Compound	System	Method	Remark	Gallium 2p core-level binding energy minus its mean value in the film without defects [eV]
non-crystalline InGaZnO4	Ga atom (with a share of the trapped electrons; neighbours O at 1.89, 1.92, 1.95 and 1.96 Å; nearest metal In at 2.62 Å; 1.95 Å from the defect) at an O vacancy (charge 0; the missing O was bonded to 2 In and 2 Ga; nearest metals In at 1.6 Å, Ga at 2.0 Å, Ga at 2.4 Å, In at 2.6 Å and Zn at 2.9 Å)	LAK ΔSCF on r2SCAN geometries	not checked against measurements; a learned potential made the glass	-0.23